First-principles data

| Formula | Case | Functional | Remark | Result |
|---|---|---|---|---|
| amorphous SiO2 with 4.1 OH per nm² | reaction [C5H13O2Si]* + Ru(tmm)(CO)3 → [C5H13O2Si]Ru(tmm)(CO)2* + CO (Ru(tmm)(CO)3 = tricarbonyl(trimethylenemethane)ruthenium) at a full inhibitor layer of trimethoxy(propyl)silane (bound by Si(nPr)(OMe)3 + H* → SiC5H13O2* + CH4O; 2.8 per nm²), 1.45 nm² cell, gas at 10 Pa | transition-state theory on ωB97M-V//r2SCAN+rVV10 | not checked against measurements; an unconfirmed saddle; one patch of a glass that a learned potential made; the slab has a lower form; with estimated vibrations | activation energy of the reaction from the adsorbed state, from the local Arrhenius slope at 250 °C 1.50 eV; decadic logarithm of the rate coefficient in s⁻¹ for reaction out of the adsorbed state at 250 °C -2.5; log10 of the reverse rate constant in s⁻¹ at 250 °C 8.3; log10 of the reactive sticking probability at 250 °C -16.3 |
| amorphous Al2O3 surface with an OH density of 7.2 nm⁻² | reaction O-H* + Ru(EtCp)2 → O-Ru(EtCp)* + EtCpH (Ru(EtCp)2 = bis(ethylcyclopentadienyl)ruthenium) at a full inhibitor layer of (dimethylamino)trimethylsilane (bound by SiMe3(NMe2) + H* → SiC3H9* + C2H7N; 2.7 per nm²), less one molecule per cell,, 1.11 nm² surface unit cell, gas-phase pressure of 10 Pa | transition-state theory on rev-vdW-DF2//r2SCAN+rVV10 | not checked against measurements; an unconfirmed saddle; one patch of a glass that a learned potential made; the slab has a lower form; with estimated vibrations | activation energy of the reaction from the adsorbed state, from the local Arrhenius slope at 250 °C 2.82 eV; decadic logarithm of the rate coefficient in s⁻¹ for reaction out of the adsorbed state at 250 °C -15.3; log10 of the reverse rate constant in s⁻¹ at 250 °C 1.5; log10 of the reactive sticking probability at 250 °C -26.6 |
| amorphous Si3N4 with surface densities of 4.3 NH2 and 4.3 NH per nm² | reaction [C4H7O2]* + Ru(tmm)(CO)3 → [C4H7O2]Ru(tmm)(CO)2* + CO (Ru(tmm)(CO)3 = tricarbonyl(trimethylenemethane)ruthenium) at a full inhibitor layer of butanoic acid (bound by nPrCOOH + NH2* → C4H7O2* + NH3; 4.3 per nm²), less one molecule per cell,, 1.16 nm² surface unit cell, gas-phase pressure of 10 Pa | transition-state theory on rev-vdW-DF2//r2SCAN+rVV10 | not checked against measurements; an unconfirmed saddle; its edge-sharing tetrahedra may be unusually reactive; one patch of a glass that a learned potential made; the slab has a lower form; with estimated vibrations | activation energy of the reaction from the adsorbed state, from the local Arrhenius slope at 250 °C 2.18 eV; decadic logarithm of the rate coefficient in s⁻¹ for reaction out of the adsorbed state at 250 °C -7.6; log10 of the reverse rate constant in s⁻¹ at 250 °C 10.0; log10 of the reactive sticking probability at 250 °C -21.0 |
| amorphous HfO2 surface with an OH density of 6.7 nm⁻² | reaction O-H* + Hf(OtBu)4 → O-Hf(OtBu)3* + tBuOH (Hf(OtBu)4 = tetrakis(tert-butoxo)hafnium) at a full inhibitor layer of trimethoxy(propyl)silane (bound by Si(nPr)(OMe)3 + H* → SiC5H13O2* + CH4O; 2.5 per nm²), less one molecule per cell,, 1.19 nm² surface unit cell, gas-phase pressure of 10 Pa | transition-state theory on ωB97M-V//r2SCAN+rVV10 | not checked against measurements; crowded by its periodic images; from a constrained structure, not a true saddle; one patch of a glass that a learned potential made; the top may be a constrained point on the way into the layer; with estimated vibrations | activation energy of the reaction from the adsorbed state, from the local Arrhenius slope at 250 °C 0.93 eV; decadic logarithm of the rate coefficient in s⁻¹ for reaction out of the adsorbed state at 250 °C -0.2 |
| clean (110) surface of tungsten | reaction [C4H4S]* + Mo(CO)6 → [C4H4S]Mo(CO)5* + CO at a full inhibitor layer of thiophene (bound by thiophene → C4H4S*; 2.7 per nm²), 1.48 nm² surface unit cell, gas-phase pressure of 10 Pa | transition-state theory on optB88-vdW//r2SCAN+rVV10 | not checked against measurements; from a constrained structure, not a true saddle; the top may be a constrained point on the way into the layer; with estimated vibrations | activation energy of the reaction from the adsorbed state, from the local Arrhenius slope at 250 °C 0.72 eV; decadic logarithm of the rate coefficient in s⁻¹ for reaction out of the adsorbed state at 250 °C 3.4; log10 of the reactive sticking probability at 250 °C -7.3 |
| clean (0001) surface of ruthenium | reaction C6H18NSi2* + H2O → SiMe3(NHSiMe3) + OH* at a full inhibitor layer of hexamethyldisilazane (bound by SiMe3(NHSiMe3) → Si2C6H18N* + ½ H2; 1.9 per nm²), 1.57 nm² surface unit cell, gas-phase pressure of 10 Pa | transition-state theory on r2SCAN+rVV10 | this method missed its lab check on layers' densities and losses | activation energy of the reaction from the adsorbed state, from the local Arrhenius slope at 250 °C 0.66 eV; log10(A / s⁻¹) for the reaction from the adsorbed state at 250 °C 13.4; decadic logarithm of the rate coefficient in s⁻¹ for reaction out of the adsorbed state at 250 °C 7.1; log10 of the reverse rate constant in s⁻¹ at 250 °C 7.2; EA (Arrhenius) for volatile product desorption at 250 °C 0.94 eV; log10 A (s⁻¹) for desorption of the gaseous product at 250 °C 17.5 |
| clean (111) surface of copper | reaction Hf(NMe2)4 → C8H23HfN4* + H* (by C-H scission; Hf(NMe2)4 = tetrakis(dimethylamido)hafnium) at a full inhibitor layer of 1,3-dimethylimidazol-2-ylidene (bound by IMe → C5H7N2* + ½ H2; 3.4 per nm²), 1.48 nm² surface unit cell, gas-phase pressure of 10 Pa | transition-state theory on optB88-vdW//r2SCAN+rVV10 | not checked against measurements; its electronic state is in doubt; the inhibitors move aside, over an unknown barrier; with estimated vibrations | activation energy of the reaction from the adsorbed state, from the local Arrhenius slope at 250 °C 1.99 eV; decadic logarithm of the rate coefficient in s⁻¹ for reaction out of the adsorbed state at 250 °C -9.3; log10 of the reactive sticking probability at 250 °C -20.4 |